Calculated properties

Compound; Space group; System; Method; Remark; Result
SiMe3(NHSiMe3) adsorbed on bare hexagonal La2O3(0001); -; not dissociated, surface concentration 0.83E14 cm-2; ωB97M-V//r2SCAN+rVV10; not checked against measurements; adsorption energy E_ads (negative = exothermic) -0.95 eV
WN; Pm-3m; W-site K; r2SCAN meta-GGA; -; "QTAIM atomic charge q(K) 0.60 e; μ(K) 0 μ_B; relaxation volume 9.9 Å3; minimum K-N distance 2.27 angstrom"
fluorinated wurtzite-phase ZnO(10-10) carrying 11.9 F/nm²; -; "surface Zn atom (bonded to 3 F and O, and to Cl of the adsorbate; 1.3 Å below the adsorbate-free surface's top heavy atom) beside reacted TaCl5 (split into Cl4Ta (on F, O and Zn) and Cl (on Zn)), surface coverage 0.75 nm⁻²"; HSE06 ΔSCF on r2SCAN+rVV10 geometries; "its lab check passed, but had no case like this; the surface is metastable, as it has a lower form; its calibration, in a metal, may not carry over; other products may be lower"; EB(Zn 2p3/2) (adsorbate-free surface E_vac = 0, calibrated to one experimental line) 1028.76 eV
bare iridium (111) substrate; -; band of the symmetric W-Cl stretch of Cl bonded to Ir and W (one mode per cell) at the reacting site after the step WCl5 → WCl4* + Cl*, 1.0 nm² supercell; rev-vdW-DF2; the product may have lower forms; average length of the stretching bonds 2.397 angstrom
θ-Al2O3; C2/m; Mg on Al's site next to Mg on Al's site, in its lowest form at each charge; DD-r2SCAN; "the supercell may bias an open shell's anisotropy; not checked against measurements"; "dE_f/dε for biaxial strain in the (001) plane, tension positive, q = 0 -272 meV/%; strain coefficient of the formation energy for uniaxial stress along [100], tension positive, charge state q = 0 -58 meV/%"
InAlP2 (space group P-4m2) in which Zn replaces 3.12% of the Al atoms (3.4×10²⁰ cm⁻³); -; ordered-alloy model without spin-orbit coupling, periodic arrangement of neutral dopant atoms, undoped bulk r2SCAN cell dimensions; LAK on r2SCAN geometries; the same calculation in HSE06 missed its lab check; "computed ΔEg (undoped host, same hole density, jellium background) 0.013 eV; m*h,opt of the undoped host at matched carrier density with jellium compensation 0.637 m_e; unscreened ħω_p (undoped host, same hole concentration in jellium) 0.858 eV"
non-crystalline Zn2SiO4; -; reaction Zn-O + H2 → Zn-H + H-O of one molecule with one Zn-O bond, attack at Zn in 5-fold O coordination, breaking a typical 2.07 Å bond to O, which has 1 Si and 3 Zn nearest neighbors and bond angles of 96°, 117° and 121° with that bond; r2SCAN+rVV10; "this method missed its lab check on reaction energies; a learned potential made the glass; other bonds change too; the search is unsure in glasses with a metal; reducing the cations instead may be far more favourable"; "G(products) − G(reactants) at 25 °C with each gas at 1 bar 2.01 eV; G(products) − G(reactants) at 400 °C with each gas at 1 bar 2.50 eV; G(products) − G(reactants) at 900 °C with each gas at 1 bar 3.15 eV"
gaseous CoMe(CO)3; -; name: tricarbonyl(methyl)cobalt; binary-encounter-Bethe (BEB) theory on G0W0 levels//ωB97X-D3(BJ); "not checked against measurements; a ground state's spin is unsure"; "σ_max (total electron-impact ionization) 16.5 Å²; electron impact energy at maximum σ_ion 94 eV"
aqueous ligand exchange [Fe(H2O)6]³⁺ + C8H4O4²⁻ → [Fe(C8H4O4)(H2O)4]⁺ + 2 H2O; -; ligand, in any protonation state: phthalate; ωB97M-V/C-PCM//B3LYP-D4 with no outer waters; the same calculation in ωB97M-V/SMD missed its lab check; base-10 logarithm of the binding constant K at 25 °C 38.5
interstitial F in amorphous In-Ga-Zn oxide (In:Ga:Zn = 3:1:1); -; mean over sites; HSE06 (relaxed in HSE06); "a learned potential made the glass; not checked against measurements; a lower hop is often missed; one hop doesn't show how mobile it is"; minimum single-hop activation energy for F migration, q = -1 0.89 eV
single-layer SiTe with the SnS-type structure; -; energy-minimized from a polar starting model; r2SCAN meta-GGA; "not checked against measurements; another form is lower than the polar one"; "valence-band maximum (VBM) vs. vacuum above the slab -3.797 eV; conduction band edge Ec relative to the vacuum level on the upper side -3.321 eV"
HfSiO4; I41/amd; N on O's site next to Si on Hf's site, charge +1; r2SCAN meta-GGA; such values missed their lab check; "initial-state O 1s core-level shift ΔEB with respect to the perfect crystal for the atom at 2.9 Å from the defect centre 0.20 eV; initial-state O 1s core-level shift ΔEB with respect to the perfect crystal for the atom at 3.1 Å from the defect centre 0.96 eV; average change in oxygen 1s binding energy from its perfect-crystal value for 2 atoms 3.3 Å from the defect center (initial-state approximation) 0.08 eV"
GaSb; F-43m; struck Sb lattice atom, single 8.29 eV recoil event, 4 Ga nearest neighbours, 144-atom supercell at 0 K, initial velocity ~3° from [-1-1-1] and 3° from the vector to one of those neighbours, aimed to miss the Ga atom 2.6 Å ahead by 0.1 Å; RPBE on r2SCAN geometries; not checked against measurements; excess potential energy ΔE_pot over the pristine lattice at the trajectory's highest-energy snapshot 5.72 eV
O vacancy in the vicinity of the a-Al2O3/a-HfO2 interface; -; 5.5 angstroms inside the HfO2 (amorphous) from interface 1; HSE06 hybrid DFT; "one site in one model; shallow levels aren't counted; a lower structure may be missing"; "lowest-formation-energy charge state with the Fermi level at the valence band edge of amorphous HfO2 2 e; stable charge state with the Fermi level at the conduction band minimum of a-HfO2 0.00 e"
C on Ga's site with added H near the interface of Al2O3 on GaN(0001); -; at a depth of 1.3 Å in GaN, measured from interface 1 between its Ga face (0001) and Al2O3; HISS; "one site in one model; a metastable level in HSE06; the passivant doesn't stay bonded at the defect; its depth differs with its charge; the same calculation in HSE06 missed its lab check"; (+2/+1) charge transition level above the VBM of GaN 2.72 eV
amorphous In-Ga-Zn oxide (In:Ga:Zn = 2:1:1); -; "In atom (bonded to 5 O; 3.47 Å from the defect) at interstitial H (charge -1; as H on metal; nearest metals In at 1.8 Å, Ga at 1.9 Å, Ga at 2.7 Å, Ga at 3.2 Å and In at 3.2 Å)"; r2SCAN meta-GGA; "such values missed their lab check, which had only other elements; a learned potential made the glass; the structure isn't a minimum in HSE06; usually not the lowest form at this charge; includes a lasting rearrangement of the glass"; "¹¹⁵In nuclear quadrupole coupling constant (C_Q) -181 MHz; quadrupole asymmetry parameter η 0.10"